Computed values

At the ωB97M-V/SMD//B3LYP-D4 level, the aqueous cleavage of the Ti-N bond of Ti(OH)3-NHTi(OH)3 (a cluster model of the oxidised surface of a nitride of Ti) by HF2⁻ with NH4⁺ (pathway with the new ligand coordinating to the metal first, 3 additional explicit waters, preformed etchant complex at 1 mol/L) (remark: this method missed its lab check; rough, as its top isn't a saddle; the metal has fewer neighbors than in many solids, so may react far more easily than its film; the metal may hold too few waters; ωB97M-V's barriers on metals are below measured ones; forms with a further bridge, which can be much lower, were left out) shows a gas-phase electronic part of the Gibbs energy barrier at 25 °C of 44.6 kJ/mol, a continuum solvation part of the Gibbs energy barrier at 25 °C of -15.1 kJ/mol, a zero-point part of the Gibbs energy barrier at 25 °C of -6.8 kJ/mol, a thermal enthalpy part of the Gibbs energy barrier at 25 °C of -1.0 kJ/mol and an entropic (-TΔS) part of the Gibbs energy barrier at 25 °C of 1.8 kJ/mol.
According to LAK on r2SCAN geometries, an O atom (bonded to 2 In and 3 Zn; 3.71 Å from the defect) at an O vacancy holding two H (charge +2; as one H on metal and a hydroxyl; the missing O was bonded to 2 In and 2 Zn; nearest metals Zn at 1.8 Å, In at 2.4 Å, In at 2.4 Å, Zn at 2.8 Å and Zn at 3.6 Å) in indium zinc oxide (amorphous, 1 In per 5 Zn) (remark: such values missed their lab check; a learned potential made the glass) has a quadrupole coupling C_Q of ¹⁷O of -1.30 MHz.
At the DFT (r2SCAN) level, diffusion of Ta through the fcc Rh lattice (remark: this method missed its lab check) shows an activation energy including any defect formation of 3.71 eV.
At the PBEsol ΔSCF on r2SCAN+rVV10 geometries level, a P atom (bonded to 3 H, and to Hf of the surface) of intact adsorbed PH3 on hydroxylated monoclinic HfO2(001), with 7.6 bridging OH per nm² (coverage 0.95 per nm²) (remark: not checked against measurements) shows a core-level P 2p3/2 binding-energy shift (relative to P bonded to 3 H in gaseous PH3) of -0.55 eV.
At the RPBE level, TaC (Fm-3m) (in tension along [111], other stresses relaxed) (remark: not checked against measurements; in r2SCAN an instability sets in before the peak) shows an engineering tensile strain at the peak stress of 32.5 %.
At the HSE06-D3(BJ)//r2SCAN+rVV10 with a ωB97M-V cluster correction level, the etch step (*O)3Si(OH) + H2O(g) → (*O)2Si(OH)2 + *OH (H2O breaking the Si-O back bond) on amorphous SiO2 with a surface concentration of 1.4 free –OH sites/nm² (Si center with Si-O distances of 1.62, 1.63, 1.65 and 1.66 Å before reaction, 1.66 Å bond cleaved, 1.45 nm² simulation cell) (remark: r2SCAN+rVV10 missed its lab check on barriers; one patch of a glass that a learned potential made; one site of one small amorphous model; the surface is metastable, as it has a lower form) shows an activation barrier (from the adsorbed state) of 0.60 eV, a transition-state energy (relative to the separated reactants) of -0.10 eV and a reverse barrier of 1.60 eV.
At the HSE06 ΔSCF level, a Si atom (bonded to 4 C at 1.86 to 1.89 Å; 2.6 Å from the defect's centre; 4.7 Å into the 4H-SiC from the interface) at interstitial H (charge +1; 2.9 Å into the 4H-SiC from the interface) in a stack of SiO2/4H-SiC(1-100) interface (remark: atoms' shifts narrowly missed their lab check; one small model of the interface; the frozen core made Si's shifts 12% too large in test molecules) shows a core-level Si 2p binding-energy shift (relative to the same atom without the defect) of 0.46 eV.
At the DD-r2SCAN level, Pd on Mg's site in MgO (Fm-3m) (net spin 1 μB at charge +1 and 2 μB at charge 0) shows a mass-weighted displacement ΔQ between the charge states (+1/0) of 1.48 amu^½ Å and a largest displacement of an atom between the charge states (+1/0) of 0.16 Å.
At the PBEsol on r2SCAN geometries level, one impact of a neutral 15 eV Ar atom on bare TiN(100) surface (incident along the surface normal, impact point 0.1 Å from the centre of the widest gap among the topmost atoms, path 1.40 Å from one top N and 1.58 Å from another top N, substrate at 0 K, snapshot at maximum force on the projectile) (remark: not checked against measurements; one trajectory, not a mean) shows a potential energy (relative to the slab at rest and the projectile far away) of 8.60 eV.
According to optB88-vdW//rev-vdW-DF2, the reaction Co(tmeda)Cl2* → CoCl2* + tmeda* on Co/Si-terminated CoSi(100) precovered with 6.4 Cl per nm² (1.56 nm² cell, tmeda: tetramethylethylenediamine) (remark: the same calculation in rev-vdW-DF2 missed its lab check on clean surfaces' barriers; the barrier may be far too high, as the path may not begin at the reactant's lowest pose; any barrier to entering the layer is left out; only an estimate, as no saddle converged) has an energy of the transition state relative to the gas-phase reactant of -0.51 eV.
According to PBE0-D3(BJ)//ωB97X-D3(BJ), the Ta(CH3O)5···H pre-reaction complex for gas-phase abstraction leading to Ta(CH3O)4(HCHO) + H2 (S = 1/2) (remark: not checked against measurements) has an enthalpy at 298 K relative to the separated reactants of -1.1 kJ/mol.
At the DFT (r2SCAN) level, Y/Mo co-substituted Pca2₁ Hf0.5Zr0.5O2 (Y on 12.5% of cation sites, Mo on 6.25% of cation sites) (at zero stress, single quasirandom Hf13Zr13Y4Mo2O64 supercell without domain walls, tensor axes: 1 long axis, 3 along P (P = 0 in fluorite)) (remark: not checked against measurements) shows an elastic constant C11 of 277 GPa, an elastic constant C22 of 353 GPa, an elastic constant C33 of 353 GPa, an elastic constant C23 of 114 GPa, an elastic constant C13 of 79 GPa and an elastic constant C12 of 106 GPa.
At the RPBE on r2SCAN geometries level, Sn hopping between interstitial positions in Pd2Si (palladium silicide) (P-62m) (remark: not checked against measurements; a lower, disordered structure isn't counted) shows a migration barrier (along [001]) of 2.60 eV, a migration barrier (in all three dimensions) of 2.70 eV and a solution energy at the highest saddle (against bulk Sn) of 3.11 eV.
According to hybrid DFT (HSE06), an Er-for-Al substitution (Er_Al) in rhombohedral LAO (R-3c) has a zero phonon line (electron capture at charge +1) of 5.16 eV, a relaxation energy (electron capture at charge +1) of 1.28 eV, a mean phonon energy (electron capture at charge +1) of 62 meV, a lower bound on the Huang Rhys factor (electron capture at charge +1) of 20.8, a classical barrier to nonradiative capture (electron capture at charge +1) of 2.96 eV and an emission peak if radiative (electron capture at charge +1) of 3.89 eV.
According to optB88-vdW//rev-vdW-DF2, H loss from BH2N(C(CH3)(NCH(CH3)2))(CH(CH3)2)* on Cu(111) to give BHN(C(CH3)(NCH(CH3)2))(CH(CH3)2)* and H* (remark: the same calculation in rev-vdW-DF2 missed its lab check; a lower, chelated state may have been missed) has an activation barrier from the adsorbed reactant of 0.69 eV.
According to r2SCAN+rVV10//rev-vdW-DF2, the reaction Al(CH3CH(CH2)CH3)3* → Al(CH3CH(CH2)CH3)2* + CH3CH(CH2)CH3* on Al/Ni-terminated NiAl(110) precovered with 1.8 dmap per nm² (1.64 nm² cell, dmap: 1-dimethylamino-2-propoxide) (remark: the same calculation in rev-vdW-DF2 missed its lab check on clean surfaces' barriers; the layer rearranges into a higher form than its reference, and a lower one may exist; the search may have missed a lower arrangement of the layer; any barrier to entering the layer is left out) has an energy of the transition state relative to the gas-phase reactant of -0.26 eV.
At the HSE06 on r2SCAN geometries level, an O atom (bonded to 3 Ga; 2.81 Å from the defect) at an O vacancy (charge +2; the missing O was bonded to 3 Ga; nearest metals Ga at 1.7 Å, Ga at 2.4 Å, Ga at 2.7 Å, Ga at 2.9 Å and Ga at 3.2 Å) in gallium zinc oxide (amorphous, 5 Ga per 1 Zn) (remark: such values missed their lab check; a learned potential made the glass) shows a quadrupole coupling C_Q of ¹⁷O of 5.39 MHz.
According to ωB97M-V with measured sublimation enthalpies and rev-vdW-DF2's formation energy of the solid, RuCl4(g) + 7/6 Al(CH3)3(g) → RuAl(s) + 1/6 AlCl3(g) + 7/2 CH3Cl(g) (remark: this method missed its lab check) has a reaction enthalpy at 298 K of -3.60 eV.
According to ωB97X-D3(BJ), the transition state of the gas-phase protolysis Cu(P(CH3)3)Cp + HCl → Cu(P(CH3)3)Cl + CpH (along the singlet reaction coordinate) has a H-C distance (forming bond) of 1.75 Å and a H-C Mayer bond order (forming bond) of 0.18.
According to rev-vdW-DF2, the dissociation of adsorbed O3 into adsorbed O2 and O on PF3-precovered Ru(0001) (2.9 PF3 per nm²) (slab area 1.02 × 10⁻¹⁴ cm² per cell) (remark: this method missed its lab check on clean surfaces' barriers; an adsorbed state may be short-lived; only a state on top of the layer, and a chemisorbed one may have been missed; it may split as it lands; no saddle was found on the path) has an energy of the proposed path's top above the adsorbed reactant of 0.05 eV.
At the DFT (r2SCAN) level, an O vacancy near the interface of SiO2 on Si(111) (3.3 Å into the amorphous SiO2 from interface 1, at a site bonded to 2 Si) (remark: one site in one model; shallow levels aren't counted) shows a stable charge across the gap of Si of 0.00 e.
At the optB88-vdW//rev-vdW-DF2 level, the dissociation of adsorbed CH3CH2OH into adsorbed CH3CHOH and H on N(CH3)2-precovered Mo(110) (4.5 N(CH3)2 per nm²) (slab area 1.12 × 10⁻¹⁴ cm² per cell) (remark: the same calculation in rev-vdW-DF2 missed its lab check on clean surfaces' barriers; the layer rearranges into a higher form than its reference, and a lower one may exist) shows an activation barrier from the adsorbed reactant of 0.88 eV, a reverse activation barrier from the separately adsorbed products of 1.00 eV and an energy of the transition state relative to the gas-phase reactant of 0.42 eV.
At the r2SCAN+rVV10 on rescaled r2SCAN geometries level, the bound vacancy–oxygen pair in Re (rhenium) (P6_3/mmc) (remark: not checked against measurements) shows a log10 of the vacancies per host atom needed to trap half of the O (100 °C) of -30.3, a log10 of the vacancies per host atom needed to trap half of the O (400 °C) of -17.0 and a log10 of the vacancies per host atom needed to trap half of the O (800 °C) of -10.8.
At the r2SCAN+rVV10 level, the reaction Sn-O + NH3 → Sn-NH2 + H-O of one molecule with one Sn-O bond in non-crystalline SnO2 (state: product, site: one 2.05 Å bond selected for low TS energy, attacked Sn neighbours: 5 O, leaving O neighbours: 3 Sn, angles to the bond at O: 106°, 126°) (remark: a learned potential made the glass; other bonds change too; the attacked bond doesn't fully break) shows a distance from the attacked Sn to the leaving O of 2.37 Å, a distance from the attacked Sn to the molecule's N of 2.17 Å, a distance from the molecule's N to the transferred H of 2.25 Å and a distance from the leaving O to the transferred H of 0.98 Å.
According to HISS, Ta in an interstitial position (Ta_i) in α-aluminum oxide (total spin moment of 0 μB in the +3 charge state and 1 μB in the +2 charge state, with a metastable structure in the +2 charge state) (remark: one charge is never the lowest (negative U); it has rearranged away from the named sites; such values missed their lab check) has an emission width at 0 K (electron capture at charge +3) of 0.70 eV and an emission width at 0 K (hole capture at charge +2) of 0.71 eV.
According to RPBE-D3//r2SCAN+rVV10, Cl2 adsorbed at the bare (0001) face of β-Si3N4 (coverage 0.67 per nm², reacted: split into 2 × Cl (on Si), 1 Cl-Cl bond opened) (remark: not checked against measurements; the surface is metastable, as it has a lower form; other products may be lower) has a reactive adsorption energy from the gas (negative if exothermic) of -3.65 eV.
According to DFT (r2SCAN), a Cd-for-Al substitution (Cd_Al) in AuAl2 (purple plague) (Fm-3m) (remark: not checked against measurements) has a solution energy (against bulk Cd and bulk Al) of 0.85 eV.
According to hybrid DFT (HSE06), Al on C's site next to a vacancy of C in C (Fd-3m) (net spin 1 μB at charge 0 and 2 μB at charge -1) (remark: such energies were too low in their lab check) has a vertical emission energy if radiative (electron capture at charge 0) of 3.82 eV, a vertical photoionization energy (electron release from charge -1) of 4.08 eV, a vertical emission energy if radiative (hole capture at charge -1) of 1.21 eV and a vertical photoionization energy (hole release from charge 0) of 1.47 eV.
According to DD-PBE0 on HSE06 geometries, a Pd-for-Al substitution (Pd_Al) in 2H-aluminum nitride (charge 0, spin 3/2, about C3v symmetry, nucleus: Al with 4 N at 1.89 to 1.91 Å, 4.98 Å from the atom with the most spin) (remark: the isotropic part lacks core polarization) has an isotropic ²⁷Al hyperfine coupling a of 1.66 MHz and an axial ²⁷Al hyperfine coupling b (A∥ = a + 2b) of 0.37 MHz.
According to ωB97M-V/SMD//B3LYP-D4, F⁻-mediated splitting of SiH2(GeH3)-GeH3 (SiGe model cluster) at its Si–Ge bond under aqueous conditions (4 added explicit waters, c(etchant) = 1 mol/L, along the associative path) (remark: this method missed its lab check; no saddle was found, so a constrained structure stands in for it) has a Gibbs energy of the second transition state relative to the separated reactants (Si-Ge breaks, 25 °C) of 65.0 kJ/mol and a Gibbs energy of the third transition state relative to the separated reactants (Si-O forms, 25 °C) of 66.4 kJ/mol.
According to PBEsol ΔSCF on HSE06 geometries, an N atom (bonded to 3 Si at 1.71 to 1.78 Å; 4.8 Å from the defect's centre; 5.3 Å into the amorphous Si3N4 from the interface at the N face (000-1) of GaN) at an N vacancy (charge 0; spin moment 1 μB; 5.1 Å into the amorphous Si3N4 from the interface at the Ga face (0001) of GaN) in a stack of GaN capped with Si3N4 on its polar surfaces (remark: atoms' shifts narrowly missed their lab check; one small model of the interface; includes a wider rearrangement of the stack; atoms move off their sites; a lower structure may be missing; includes this model's interface dipole) has an initial-state part of the N 1s shift (relative to the mean line inside the GaN without the defect) of -1.00 eV and a final-state (screening) part of the N 1s shift (relative to the mean line inside the GaN without the defect) of 0.82 eV.
At the hybrid DFT (HSE06) level, a N interstitial paired with a Ge-for-Ga substitution (N_i–Ge_Ga) in α-gallium nitride (charge +1, spin 1/2, about C1 symmetry, nucleus: N with 4 Ga at 1.93 to 1.96 Å, 2.83 Å from the atom with the most spin) shows a net p spin on the atom (in its PAW sphere) of 0.027 electrons.